Computed values

compound  space group  system  method  remark  result
ZrSi2  Cmcm  dissolved Pt, rich limits set by the pure elements or spontaneous vacancies, ignoring other compounds  RPBE on r2SCAN geometries  not checked against measurements  equilibrium E$_a$ for interstitial diffusion from the ground-state site, Zr-rich 3.75 eV; equilibrium E$_a$ for interstitial diffusion from the ground-state site, Si-rich 2.92 eV
aqueous reaction HfF$_3$-NHHf(OH)$_3$ + F⁻ (Hf–N cleavage, cluster model of an oxidized Hf nitride surface)  -  plus 3 explicit H2O, etchant conc. 1 M, route beginning with attachment of the incoming group to the metal  LC-ωPBE-D3(BJ)/SMD//B3LYP-D4  this method missed its lab check; includes the metal's uptake of water; the metal may hold too few waters; forms with a further bridge, which can be much lower, were left out  free energy of the pre-reaction complex with respect to the isolated reactants at 25 °C -162.6 kJ mol⁻¹; Gibbs free energy of the first transition state (Hf-F bond formation) relative to the separated reactants at 25 °C -146.9 kJ mol⁻¹; G(intermediate) − G(separated reactants) at 25 °C (bond intact, new non-aqua ligand on the metal) -235.3 kJ mol⁻¹; Gibbs free energy change ΔG on going from the separated reactants to the second TS (Hf–N scission) at 25 °C -133.1 kJ mol⁻¹; ΔG$_{PC}$ relative to isolated reactants (T = 25 °C) -255.9 kJ mol⁻¹
an extra Ni atom in amorphous Al2SiO5  -  charge 0, mean over cells  DFT-r2SCAN  not checked against measurements; a learned potential made the glass  energy barrier to migrate 10 Å from the most stable site 1.64 eV
crystalline AlP (F-43m) containing 6.25 Zn_Al impurities per hundred Al sites (1.5×10²¹ cm⁻³)  -  regularly spaced neutral dopants, constrained to the pristine r2SCAN cell, no SO coupling  LAK on r2SCAN geometries  not checked against measurements  E$_{VBM}$ − E$_F$ (pristine host, rigid bands, equal hole concentration) 0.206 eV; DOS at the Fermi level in the rigid-band approximation (undoped host, same hole density) 1.1e+22 per eV per cm³
ferroelectric HfO$_2$ (space group Pca2_1) doped with lanthanum at 12.5% of the cation sites in clusters of neighboring atoms and compensated by vacancies at 3.12% of the oxygen sites  -  mechanically free, Hf$_{28}$La$_4$O$_{62}$ cell, lowest of the unconstrained pathways found for reversing the polarization of 32 formula units  DFT-PBEsol  not checked against measurements; the polar phase is strongly distorted  energy barrier for polarization reversal 4.7 meV per formula unit
aqueous [WOCl(OH)$_2$(H$_2$O)$_2$]/[WCl(OH)$_4$(H$_2$O)]⁻ redox couple  -  -  LC-ωPBE-D3(BJ)/SMD//B3LYP-D4 with no outer waters and a literature proton hydration energy  the same calculation in ωB97M-V/SMD missed its lab check; the method's mean absolute error on like measurements is 0.44 V  standard reduction potential vs. SHE -1.00 V
a-Si$_2$N$_2$O  -  reaction Si-O + CH3OH → Si-OCH3 + H-O of one molecule with one Si-O bond, transition state of attack on Si bonded to 3 O and 1 N at one representative 1.61 Å bond, displacing O bonded to 2 Si at 114° to that bond  r2SCAN+rVV10  a learned potential made the glass; the attacked bond doesn't fully break  net Bader charge of the silicon atom under attack 3.20 e; Bader charge on the leaving O atom -1.55 e; AIM charge on the oxygen atom from the reactant molecule -1.32 e; atoms-in-molecules (AIM) net charge of the transferred hydrogen 0.63 e
cubic BN  -  C$_{\mathrm{B}}$ center, charge state -1, Cs symmetry  DFT-r2SCAN  -  mean separation of the defect's carbon atom from 3 neighbouring nitrogen atoms 1.484 Å; total spin moment m$_{spin}$ 0 Bohr magnetons
cubic Mo$_3$Al  Pm$\bar{3}$n, no. 223  Mg$_{\mathrm{Al}}$ center, rich limits from the elemental reference phases or the onset of spontaneous vacancy formation, neglecting secondary compound phases  RPBE on r2SCAN geometries  not checked against measurements  solution energy of Mg under Mo-rich conditions, relative to bulk Mg 0.90 eV; solution energy of Mg under Al-rich conditions, relative to bulk Mg 1.83 eV
fluorinated wurtzite-phase ZnO(10$\bar{1}$0) carrying 11.9 F/nm²  -  surface Zn atom (bonded to F and 2 O, and to Cl of the adsorbate; 1.0 Å below the adsorbate-free surface's top heavy atom) beside reacted SiCl4 (split into Cl3Si (on O) and Cl (on Zn)), at a coverage of 0.75/nm²  PBEsol ΔSCF on r2SCAN+rVV10 geometries  its lab check passed, but had no case like this; the surface is metastable, as it has a lower form; other products may be lower  zinc 2p3/2 core-electron binding energy shift (ΔCEBE) from the same level in the substrate 0.60 eV
Si–Ge bond cleavage in Si(GeH$_3$)(OH)F-GeH$_3$ (a cluster model of SiGe) by HF$_2$⁻ in aqueous solution  -  plus 3 explicit H2O, etchant conc. 1 M, proceeding associatively  r2SCAN-D4/SMD//B3LYP-D4  this method missed its lab check; the vibrations don't confirm a saddle  Gibbs free energy change ΔG on going from the separated reactants to the second TS (Si–Ge scission) at 25 °C 33.2 kJ mol⁻¹
monoclinic ZrO$_2$  -  Sc$_{\mathrm{Zr}}$ center, charge +1, spin 1, about C1 symmetry, nucleus: Zr with 7 O at 2.06 to 2.25 Å, 2.19 Å from the atom with the most spin  DD-PBE0 on HSE06 geometries  a lower, rearranged state exists  C$_Q$(⁹¹Zr) -25.5 MHz; atomic spin population (Voronoi partitioning) -0.012 electrons
hexagonal SiC  P6$_3$mc, no. 186  interstitial F at the core of the basal 30° Shockley partial dislocation with Si core atoms, 4H polytype, Burgers vector 1/3⟨1-100⟩, line along ⟨11-20⟩, glide plane (0001), core structure: glide set, with its core atoms paired along the line, one defect per 12.3 Å of line  dielectric-dependent r2SCAN hybrid on r2SCAN geometries  the same calculation in r2SCAN missed its lab check in Si  segregation energy from the bulk (charge state -1) to the dislocation core (charge state +1), Fermi level at mid-gap, sign chosen so that positive means attraction 2.23 eV
NiSi(010) (clean surface, Pnma indexing, b = shortest axis)  -  O atom (bonded to S, and to Si of the surface; one of 2 alike) of intact adsorbed SO2, at a coverage of 0.89/nm²  PBEsol ΔSCF on r2SCAN+rVV10 geometries  its lab check passed, but had no case like this; the thin slab distorts; the surface is metastable, as it has a lower form  O 1s BE (vs. E$_F$, one-point calibration to experiment) 531.70 eV
wurtzite AlN with 16.7% Zn and 16.7% Hf on the cation sublattice  -  (0001) layer, -1% biaxial strain, one quasi-random Al$_{32}$Zn$_8$Hf$_8$N$_{48}$ structure, lowest polarization-inversion path found with no constraint on the path, 48 formula units  DFT-PBEsol  not checked against measurements  energy barrier for polarization reversal 77.0 meV per formula unit
In$_2$O$_3$ in the Ia-3 structure with 1.56% substitution of In by Si (4.8×10²⁰ cm⁻³)  -  neutral dopants periodically arranged on sites of symmetry -3 with 6-fold oxygen coordination, undoped lattice constants from r2SCAN, SOC omitted  DFT-r2SCAN  not checked against measurements; another form is close in energy, and other methods may prefer it  ratio of doped to pristine band group velocity at the Fermi level, with supercell folding corrected for 1; fraction of spectral weight remaining in the unfolded band at the Fermi surface (FS) 98 %; silicon admixture in the band at the Fermi energy 0.4 %; projection of the pristine host band onto the atom the dopant replaces, at the Fermi surface 0.9 %
5-atom Rh nucleus on low-cristobalite SiO$_2$(101) covered with 4.9 NH$_2$ per nm²  -  most stable configuration found, no reaction with the surface  r2SCAN+rVV10  this method missed its lab check; the surface is metastable, as it has a lower form  −E$_{form}$ per atom of the adsorbed cluster, relative to isolated adatoms (positive = stable) 0.92 eV; energy per atom above the bulk-metal reference 2.63 eV; cohesive energy per atom of the adsorbed cluster, including its bonding to the surface, vs. free atoms (positive = bound) 3.15 eV
the reaction Mo(C6H6)2* + O* → Mo(C6H6)* + cyclo[CH(O)CHCHCHCHCH]* on Mo(111)  -  -  RPBE//rev-vdW-DF2  the path may rise further; only an estimate, as no saddle converged  activation barrier with respect to the separately adsorbed reactants 0.72 eV
CHC(O)CHCC on Al/Ru-terminated RuAl(110)  -  -  r2SCAN+rVV10//rev-vdW-DF2  the same calculation in rev-vdW-DF2 missed its lab check; the slab's lower magnetic state isn't used  formation energy referenced to gas-phase CH$_4$, H$_2$O and H$_2$ 6.46 eV
AlN  -  H$_{\mathrm{i}}$–N$_{\mathrm{i}}$ pair, charge +1, C1 symmetry, local vibrational mode: the 4th highest of 4, a bend or wag of H across its bond to N  DFT-r2SCAN  -  isotopic shift in harmonic frequency on replacing the defect's ¹⁴N with ¹⁵N -1.5 cm-1
perovskite CaTiO$_3$/CaZrO$_3$ (001) superlattice  -  repeat unit of 1 then 1 cation layers, unstressed, symmetry P21, pseudocubic cell with b ≥ a  r2SCAN+rVV10  this method missed its lab check; the cell is polar, so this may be a frozen ferroelectric's response  frequency of the a-polarised soft phonon 80 cm-1; soft-mode wavenumber along b 143 cm-1; ω$_{soft}$ (E ∥ c) 132 cm-1; soft-mode share of the a-axis lattice permittivity 0.13; soft-mode fraction of the ionic dielectric tensor component ε$_{ion}$,bb 0.15; fraction of the c-axis ionic permittivity due to the soft mode 0.17
CuAu-I ordered InGaAs$_2$  P$\bar{4}$m2, no. 115  Ag$_{\mathrm{Ga}}$ center, spin-polarized, total moment 1 μB at charge state -1 and 0 μB at charge state -2  DD-r2SCAN + one-dimensional multiphonon theory with HSE06 coupling  other routes probably dominate; such values missed their lab check badly, and real capture can be far faster  direct multiphonon electron capture cross-section at 300 K, charge state -1 1.5e-18 cm²
hydrogen interstitial (H_i) in amorphous In-Sn oxide with In:Sn = 5:1  -  site mean  HSE06 (relaxed in HSE06)  a learned potential made the glass; not checked against measurements; leaves out levels buried in the valence band, so may be too shallow; some of its traps are shallow in r2SCAN, and may ionise in a larger cell  occupied Kohn–Sham defect level relative to the CBM, q = -1, hydroxyl beside two trapped electrons -0.84 eV
monoclinic HfO$_2$  -  Lu$_{\mathrm{Hf}}$ center, charge -1, atom: Hf with 7 O at 2.03 to 2.25 Å, 3.3 Å from the defect  HSE06 ΔSCF on r2SCAN geometries  such values missed their lab check, which had only other elements; the frozen core may make Hf's shifts 10 to 20% too large  Hf 4f core-level shift relative to the perfect crystal -0.31 eV
180° ferroelectric domain wall parallel to (010) in the polar orthorhombic (Pca2_1) phase of Hf$_{0.806}$Ce$_{0.194}$O$_2$  -  no phase flip of the tetragonal pattern, polar layers coincident across the wall, a single random decoration of 216 lattice sites  PBEsol on r2SCAN+rVV10 geometries  not checked against measurements; a layer may have turned towards the monoclinic phase; the walls aren't all flat  E$_{DW}$ 165 mJ/m²
GaN  -  Ca$_{\mathrm{Ga}}$–S$_{\mathrm{N}}$ pair, charge +1, spin 1/2, about Cs symmetry, nucleus: Ga with 4 N at 1.92 to 1.95 Å, 1.95 Å from the atom with the most spin, mean of 2 alike  DD-PBE0 on HSE06 geometries  -  ⁶⁹Ga nuclear quadrupole coupling eQV_zz/h 18.7 MHz; atomic spin population (Voronoi partitioning) -0.007 electrons
non-crystalline In-Zn oxide of metal composition In:Zn = 1:1  -  O atom (bonded to 1 In and 3 Zn at 2.02 to 2.23 Å), pristine, quenched model 6  r2SCAN with semicore states  such values missed their lab check; a learned potential made the glass  C_Q(¹⁷O) 3.17 MHz
W atom inserted into amorphous HfO$_2$  -  E$_F$ − E$_{VBM}$ = E$_g$/2  PBEsol on r2SCAN geometries  not checked against measurements; a learned potential made the glass; this method may prefer other sites  stable charge state q 5 e
bare Ru(0001)  -  band of the C-H stretch of CH bonded to two C and Ru (4 modes per cell) at the reacting site after the step C5H5* → C5H4* + H* (earlier: Cp is adsorbed alone), 1.0 nm² cell  r2SCAN+rVV10  such values missed their lab check in r2SCAN+rVV10; the product may have lower forms  min. harmonic freq. in the band 3141 cm-1; highest harmonic frequency in the band 3183 cm-1
bare amorphous Al2O3  -  etch step *AlBr2 + HBr(g) → *AlBr2-Br + H (on 1 Br) (HBr splitting its H-Br bond; once the site has reacted with 2 HBr), at a site with one Al that starts bonded to O at 1.70, O at 1.78, O at 1.83 and Br at 2.29 Å, 1.11 nm² cell  HSE06-D3(BJ)//r2SCAN+rVV10  one patch of a glass that a learned potential made; the path only exchanges a proton, and ends with the molecule whole; the reference surface relaxed to a lower form; the site starts with other ligands than the equation's  calculated electronic band gap of the thin slab in the transition structure, with surface states included 4.52 eV
cubic MgZn$_3$Se$_4$  P$\bar{4}$3m, no. 215  Ti$_{\mathrm{Mg}}$ center, alloy with ordered site occupancies  DFT-r2SCAN  -  Ti–Se nearest-neighbour bond length for charge +2 2.44 Å; Ti off-site displacement, q = +2 0.01 Å; Ti–Se nearest-neighbour bond length for charge +1 2.52 Å; Ti off-site displacement, q = +1 0.00 Å; Ti–Se nearest-neighbour bond length for charge 0 2.58 Å; Ti off-site displacement, q = 0 0.00 Å
gas-phase reaction CH3CH2NH2 → C2H5 + NH2  -  -  PBE0-D3(BJ)  not checked against measurements  298 K enthalpy of reaction 346.0 kJ mol⁻¹; ΔrS at 298 K, 1 bar 178 J/(mol K)